Compound	Space group	Theory	Result	experiment
Ca2MgBiSb	Cmc21	r2SCAN+rVV10	calculated band gap 0.54 eV	-
Ac2 H1 Li1 S3	#71	DFT-r2SCAN	mean Bader charge (Li) 0.88 e; mean Bader charge (Ac) 2.08 e; mean Bader charge (H) -0.71 e; mean Bader charge (S) -1.44 e	-
HfO2	C2/m	DFT-r2SCAN	bulk modulus 183 GPa	HfO2 (PbCl2 type, Pnma): bulk modulus 340 GPa
GdZrF7	P21	DFT-HSE06	calculated band gap 8.45 eV	-
Ce1 Li2 Te4 Th1	#10	r2SCAN+rVV10	electrons per atom (filled shells, Ce 5d) 1.9; electrons per atom (filled shells, Ce 4f) 1.3; band centre from the Fermi level (filled shells, Ce 4f) -0.86 eV; electrons per atom (filled shells, Th 6d) 2.6; electrons per atom (filled shells, Th 5f) 0.5; band centre from the Fermi level (filled shells, Th 5f) -2.77 eV	-
Ag1 Pt1 Sb1	#216	DFT-r2SCAN	formation energy -0.20 eV/atom	-
Zr8In	I4/mmm	DFT-r2SCAN	colour CIELAB (L*) 80; colour CIELAB (a*) 2; colour CIELAB (b*) 2; colour CIELAB (C*) 3	-
Sr2Cu2ThSe5	C2/m	r2SCAN+rVV10	mean Bader basin volume (Sr) 19.4 Å³; mean Bader basin volume (Cu) 14.4 Å³; mean Bader basin volume (Th) 21.2 Å³; mean Bader basin volume (Se) 31.5 Å³	-
Ga9 Pt4 Y11	#65	DFT-r2SCAN	states at the Fermi level 0.48 per eV per atom	-
BaIr5Si3	Cmcm	DFT-r2SCAN	electrons per atom (filled shells, Ba 5p) 6.0; band centre from the Fermi level (filled shells, Ba 5p) -12.77 eV; electrons per atom (filled shells, Ir 5d) 8.1; band centre from the Fermi level (filled shells, Ir 5d) -3.15 eV; electrons per atom (filled shells, Si 3p) 2.9; band centre from the Fermi level (filled shells, Si 3p) -4.32 eV	-
La2 Mn1 O6 Rh1	#12	r2SCAN+U	elastic constant (C44) 51.1 GPa; elastic constant (C55) 65.0 GPa; elastic constant (C66) 11.0 GPa; elastic constant (C15) -14.3 GPa; elastic constant (C25) -23.0 GPa; elastic constant (C35) -27.6 GPa	-
Al2 Mn1 Pd5	#139	DFT-r2SCAN	log moment slope with log volume 0.18; hydrostatic bulk modulus 160 GPa	-
Ba2 Cs2 Np1 O6	#12	DFT-r2SCAN	magnetisation 0.045 T	-
Cs3 F1 O4 Se1	#140	DFT-r2SCAN	field gradient Vzz (Se) -0.43 ×10²¹ V/m²; field gradient's asymmetry (Se) 0.00; field gradient Vzz (O) 16.7 ×10²¹ V/m²; field gradient's asymmetry (O) 0.03; quadrupole coupling size (O) 10.4 MHz; highest NQR line (O) 3.11 MHz	-
Na3 Nd1 Te6 Tm2	#12	r2SCAN+rVV10	nearest neighbours (Tm–Te) 3.05 Å; nearest neighbours (Na–Te) 3.15 Å; nearest neighbours (Nd–Te) 3.15 Å	-
CaIrGe2Si	I4mm	DFT-r2SCAN	reflectance (450 nm) 46 %; reflectance (550 nm) 54 %; reflectance (633 nm) 64 %; reflectance (650 nm) 65 %	-